crystal & space group & system & theory & remark & result \\
\hline
Zn5CdBe2S4Te4 & Cm & - & GGA-PBEsol & - & formation energy -0.55 eV/atom \\
Zr3Ir2AuAl3 & P-62m & (10-10) surface, 6.3 Å film & GGA-PBEsol & - & work function 4.08 eV \\
orthorhombic YIrZn & Cmcm & neutral missing Ir atom, 36-atom supercell & r²SCAN & - & mean outward shift of the defect site's first shell of neighbours 0.030 Å; largest shift of a host atom 0.101 Å \\
triclinic LaPdAl$_{11}$ & P-1 & neutral missing Al atom (next to 9 Al, 2 La and 1 Pd), 26-atom supercell & HSE & - & density of states within about 0.4 eV of the Fermi level 0.367 states/eV per atom \\
trigonal Mn$_2$Ga$_2$S$_5$ & P-3m1 & - & rVV10 & not the ground state; doubtful: the moment doesn't fit the electron count, so bands are partly filled on this k-mesh & density of states within about 0.4 eV of the Fermi level 0.284 states/eV per atom; spin polarisation near the Fermi level 6.25 %; largest spin moment on one atom 4.188 μB \\
monoclinic Al$_3$B$_3$P$_4$As$_2$ & Cm & substitutional In impurity at the B site (next to 1 As and 3 P), 1-in-6 replacement & r²SCAN & - & substitution energy -0.59 eV \\
tetragonal MgNi$_2$Si$_2$(100) & I4/mmm & d$_{slab}$ = 9.5 Å & r²SCAN & - & density of states within about 0.2 eV of the Fermi level 0.416 states/eV per atom \\
tetragonal Hf$_3$ZrC$_4$(110) & P4/mmm & d$_{slab}$ = 11.6 Å & HISS & - & work function 4.30 eV \\
hexagonal TaNbV$_2$N$_4$ & P-6m2 & - & SCAN+rVV10 & - & density of states within about 0.4 eV of the Fermi level 0.287 states/eV per atom \\
tetragonal CsClF(110) & I4/mmm & d$_{slab}$ = 12.0 Å & r²SCAN & - & surface energy 0.12 J/m2 \\
Mg2ZrIr3 & P2/m & Ti substituting for Zr, 1 in 8 & r²SCAN & - & density of states within about 0.4 eV of the Fermi level 0.292 states/eV per atom \\
YZn4Ga2 & Cmmm & - & GGA-PBEsol & - & formation energy -0.31 eV/atom \\
tetragonal MgSnP(100) & P4/nmm & d$_{slab}$ = 4.4 Å & r2SCAN+SOC & - & calculated band gap 0.00 eV \\
Ga6AlAs4Sb3 & P1 & neutral Ga vacancy (site 6 of 6), 28-atom cell, from the pure elements & LDA & doubtful: it includes the strain energy of another functional's geometry & formation energy 2.73 eV \\
CuBiO2 & C2/m & (010) surface, 9.0 Å film & vdW-DF2 & - & electron affinity 3.68 eV \\
monoclinic InGaAlB$_2$Sb$_5$ & Cm & - & r²SCAN & - & density 5.506 g/cm³; mean distance to the nearest neighbour 2.436 Å; lattice constant a 21.50 Å; lattice constant b 4.108 Å; lattice constant c 5.982 Å; β of the conventional cell 106.1 ° \\
orthorhombic aluminum orthovanadate & Cmcm & - & LDA+U & - & volume 10.5 Å³/atom \\
triclinic Ta$_3$NbS$_{10}$ & P1 & - & r²SCAN & - & electron effective mass 0.28 m_e \\
monoclinic Sr$_4$As$_3$PF$_4$ & Cm & - & r²SCAN & - & density 4.637 g/cm³; mean distance to the nearest neighbour 2.446 Å; lattice constant a 8.486 Å; lattice constant b 8.273 Å; lattice constant c 7.275 Å; β of the conventional cell 107.0 ° \\
monoclinic WSeTe & C2/m & - & rev-vdW-DF2 & - & density of states within about 0.2 eV of the Fermi level 0.253 states/eV per atom \\
tetragonal CdZn$_3$O$_4$ & I-42m & substitutional Sb impurity at the Cd site, 1-in-4 replacement & GGA-PBEsol & - & substitution energy 1.19 eV \\
monoclinic MgCd$_2$Cl$_6$ & C2/m & freestanding sheet, 2L & r2SCAN+D4 & - & electron affinity 3.65 eV \\
tetragonal ZrRh$_5$Al$_4$(101) & P4/mmm & d$_{slab}$ = 8.7 Å & SevenNet-0 (machine-learned potential) & - & surface energy 2.21 J/m2 \\
orthorhombic ZnCrAlS$_4$ & Imma & substitutional Pb impurity at the Al site, 1-in-4 replacement & r²SCAN & - & substitution energy 3.42 eV \\
Ruddlesden-Popper Ba$_2$ZrO$_4$ & I4/mmm & substitutional Ta impurity at the Ba site, 1-in-10 replacement & SOGGA & doubtful: the moment doesn't fit the electron count, so bands are partly filled on this k-mesh & net spin moment of the cell 2.78 μB; largest spin moment on one atom 0.157 μB \\
orthorhombic Ru$_5$Si$_3$ & Pbam & substitutional Co impurity at the Ru site (next to 7 Ru and 6 Si), 1-in-20 replacement & MACE-MPA-0 (machine-learned potential) & - & substitution energy 0.06 eV \\
rhombohedral Nb$_2$V$_3$Mo$_2$(0001) & R-3m & d$_{slab}$ = 18.7 Å & r²SCAN & - & density of states within about 0.2 eV of the Fermi level 1.156 states/eV per atom \\
monoclinic Co$_2$Ag$_2$Cu(001) & C2/m & d$_{slab}$ = 11.0 Å & GGA-PBEsol & - & surface energy 1.49 J/m2 \\
Ti3WRu4 & R-3m & (11-20) surface, 10.8 Å film & SevenNet-0 (machine-learned potential) & - & surface energy 1.68 J/m2 \\
tetragonal Ba$_2$SrHf$_2$O$_7$ & I4/mmm & neutral missing Ba atom, 24-atom supercell, elemental reference states & r2SCAN+D3(BJ)-ATM & doubtful: it includes the strain energy of another functional's geometry & formation energy 9.34 eV \\
monoclinic Ag$_2$CuAu$_3$I$_8$ & C2 & - & SevenNet-l3i5 (machine-learned potential) & - & formation energy -0.22 eV/atom \\
monoclinic Ca$_2$Pd$_2$Bi(100) & C2/c & d$_{slab}$ = 19.4 Å & HSE & - & calculated band gap 0.00 eV \\